When the band of the O-H stretch of weakly hydrogen-bonded OH bonded to Si (one mode per cell) at the reacting site after the step O-HfCl3* + Me2NNH2 → O-HfCl2(NHNMe2)* + HCl (earlier: HfCl4 binds at O-H and loses Cl as HCl) on hydroxylated α-cristobalite SiO₂(101) (single silanols, 4.9 OH/nm²) (1.6 nm² cell) is calculated with PBEsol (remark: not checked against measurements; the product may have lower forms), the infrared intensity (per cell, field normal to the surface) is 5.1 km/mol.